According to HSE06 hybrid DFT, a neutral S vacancy defect (site 2 of 3) in AlCrLa3S7 (P63) (24-atom supercell, referenced to the pure elements) (remark: doubtful: it includes the strain energy of another functional's geometry) has a ΔEf of 3.72 eV. At the AM05 level, a (101) slab of TaCaGe (P4/nmm) (14.3-Å-thick slab) shows a DOS within ~0.2 eV of EF of 0.573 states/eV per atom. At the DFT (PBEsol) level, Ti replacing Zr (site 3 of 3) in RuZr5 (P4/mmm) (on 1 of 20 sublattice sites) shows a DOS within ~0.4 eV of EF of 1.131 states/eV per atom. At the DFT (PBEsol) level, Zr6Se3S (Amm2) shows a transverse acoustic velocity vT in polycrystalline form of 2.853 km/s and a θD^el of 344.7 K. At the MS1 level, I replacing Te (site 1 of 6) in Sn3Ge5Se2Te6 (Cm) (on 1 of 18 sublattice sites) (remark: doubtful: it includes the strain energy of another functional's geometry) shows an energy of substitution of 0.62 eV. At the DFT (PBEsol) level, Ir replacing Co in CoInSb (F-43m) (on 1 of 8 sublattice sites) shows a DOS within ~0.4 eV of EF of 0.684 states/eV per atom. At the MACE-MPA-0 (machine-learned potential) level, InCo2Nb2 (P4/mbm) shows an average volume per atom of 15.4 Å3/atom. At the r2SCAN meta-GGA level, Zr2PdZn2 (P4/mbm) shows a lowest optical phonon frequency at Γ (imaginary shown as negative) of 37.55 cm^-1.